{"compound": "C2H5 adsorbate on Ru(0001) predosed with 1.3 dmpd per square nanometre", "system": "1.59 nm² cell, dmpd: 2,4-dimethylpentadienyl", "method": "r2SCAN+rVV10//rev-vdW-DF2", "remark": "the same calculation in rev-vdW-DF2 missed its lab check on clean surfaces; the clean surface's cell may differ in width", "change in adsorption energy relative to the clean surface (positive = weaker binding) [eV]": 0.18}